Formula; Space group; System; Method; Remark; Energy of formation [eV]
Hf6PtIn2; P-62m, no. 189; neutral indium monovacancy, 27-atom cell, from the pure elements; DFT-PBEsol; -; 2.72
Pd4GaAl3; R3, no. 146; neutral palladium monovacancy (13-fold site), 32-atom cell, from the pure elements; r²SCAN-L; doubtful: it includes the strain energy of another functional's geometry; 1.93
Hf3ZrRu4; Pmmm, no. 47; neutral ruthenium monovacancy (next to 8 Hf), 32-atom cell, from the pure elements; DFT-r2SCAN; -; 2.55
AgSn2TeSe3; R-3m; neutral N interstitial, 28-atom cell, from the pure elements; r²SCAN+SOC; doubtful: it includes the strain energy of another functional's geometry; 1.61
YScGe2; Pmc21, no. 26; neutral antisite scandium on the yttrium sublattice, 32-atom cell, from the pure elements; DFT-PBEsol; -; 0.13
In8N5P3; Pm, no. 6; neutral interstitial hydrogen atom, 32-atom cell, from the pure elements; DFT-HSE06; doubtful: it includes the strain energy of another functional's geometry; 0.23
YPt9Ga2; P4/mmm; neutral Pt vacancy (site 2 of 4), 24-atom cell, from the pure elements; DFT-PBEsol; -; 1.26
Al4PAs3; I-42m, no. 121; neutral antisite aluminum on the arsenic sublattice (site 2 of 2), 64-atom cell, from the pure elements; WC; doubtful: it includes the strain energy of another functional's geometry; 3.81
PdCu4In; F-43m, no. 216; neutral interstitial hydrogen atom, 24-atom cell, from the pure elements; DFT-HSE06; doubtful: it includes the strain energy of another functional's geometry; 0.45
La2H5; I41/amd, no. 141; neutral interstitial oxygen atom, 28-atom cell, H-rich; DFT-HSE06; doubtful: it includes the strain energy of another functional's geometry; -5.03
LaZn4; Cmcm; neutral La vacancy, 30-atom cell, Zn-rich; DFT-HSE06; doubtful: it includes the strain energy of another functional's geometry; 2.15
TaRu2Fe; Fm-3m, no. 225; neutral antisite iron on the tantalum sublattice, 32-atom cell, from the pure elements; DFT-PBEsol; -; 1.60
In3GaSe2S2; P3m1; neutral In vacancy (site 5 of 6), 48-atom cell, from the pure elements; r²SCAN+D3(BJ); -; 3.73
HfSn2Pt2S10; P3m1, no. 156; neutral interstitial copper atom, 45-atom cell, from the pure elements; PET-OMat-S (machine-learned potential); doubtful: it includes the strain energy of another functional's geometry; 0.26
Mg2Ag5Cu; Pbam; neutral Mg interstitial, 32-atom cell, from the pure elements; AM05; doubtful: it includes the strain energy of another functional's geometry; 1.48
YSeF; P4/nmm; neutral F vacancy, 24-atom cell, from the pure elements; DFT (LDA); doubtful: it includes the strain energy of another functional's geometry; 6.27
KNa2PO3S; Cm; neutral P vacancy, 32-atom cell, from the pure elements; DFT-r2SCAN; doubtful: two programs disagree under PBEsol; 6.96
VPt2Se4Te2; C2/m, no. 12; neutral tellurium monovacancy, 27-atom cell, from the pure elements; rVV10; -; 1.49
TiIrAl3; Pm-3m, no. 221; neutral iridium monovacancy, 30-atom cell, from the pure elements; PET-OMat-S (machine-learned potential); -; 3.73
Mg3ZrPt2; Pmc21, no. 26; neutral magnesium monovacancy (next to 6 Mg, 4 Pt and 2 Zr), 24-atom cell, from the pure elements; r²SCAN-L; doubtful: it includes the strain energy of another functional's geometry; 1.44
Zn8S4Se3Te; Pmm2, no. 25; neutral selenium monovacancy (site 2 of 2), 32-atom cell, from the pure elements; DFT-PBEsol; -; 3.38
ZnNbF6; P312; neutral Nb interstitial, 24-atom cell, from the pure elements; TM; doubtful: it includes the strain energy of another functional's geometry; 0.59
Na16Ba6N; Im-3m, no. 229; neutral antisite barium on the sodium sublattice (8-fold site), 46-atom cell, from the pure elements; r²SCAN-L; doubtful: it includes the strain energy of another functional's geometry; 0.22
Sn4SeTe3; P2/c; neutral Te-on-Se antisite, 32-atom cell, from the pure elements; PET-OMAD-S (machine-learned potential); -; 0.25
PtNb2Se6; C2/m, no. 12; neutral selenium monovacancy (site 1 of 3), 27-atom cell, from the pure elements; DFT-PBEsol; doubtful: it includes the strain energy of another functional's geometry; 2.72
CoNi4Si10; C2/m, no. 12; neutral antisite cobalt on the silicon sublattice (site 3 of 5), 45-atom cell, from the pure elements; DFT-HSE06; doubtful: it includes the strain energy of another functional's geometry; 0.21
Au4In; C2/m, no. 12; neutral interstitial nitrogen atom, 30-atom cell, In-rich; DFT-PBEsol; -; 2.89
ZnGa2O4; Imma, no. 74; neutral zinc monovacancy, 28-atom cell, from the pure elements; DFT-HSE06; doubtful: it includes the strain energy of another functional's geometry; 6.92
Hf2Ta2SSe7; P3m1, no. 156; neutral hafnium monovacancy (site 1 of 2), 36-atom cell, from the pure elements; HSE06+D3(BJ); doubtful: it includes the strain energy of another functional's geometry; 7.93
Zr4NiCu; P4/mcc, no. 124; neutral zirconium monovacancy, 24-atom cell, from the pure elements; DFT-PBEsol; -; 2.54
RbFeO6I; P312; neutral I interstitial, 27-atom cell, from the pure elements; DFT-PBEsol; doubtful; 2.32
La2IrNi4Sb3; P-4m2, no. 115; neutral antisite nickel on the antimony sublattice (4-fold site), 30-atom cell, from the pure elements; GAM; doubtful: it includes the strain energy of another functional's geometry; 1.61